PBEsol predicts that orthorhombic ordered Sr0.5Ca0.5RuO3 [Imm2] (under uniaxial strain of +2% in the [100] direction) has a lattice constant a of 5.569 Å, a lattice constant b of 7.673 Å, a lattice constant c of 5.483 Å, a density of 6.036 g/cm³, a mean distance to the nearest neighbour of 2.053 Å and a shortest distance from O to its first shell of neighbours of 1.958 Å.
WC gives CsCl-type KBr (remark: doubtful: it includes the strain energy of another functional's geometry) an energy relative to the rocksalt structure of 38.34 meV/atom.
LDA gives tetragonal MgGaAlSe4 [I-4] a volume of 24.3 Å³ per atom.
MACE-MPA-0 (machine-learned potential) predicts that monoclinic NiPdSi2 [P2_1/m] has a volume of 13.4 Å³ per atom.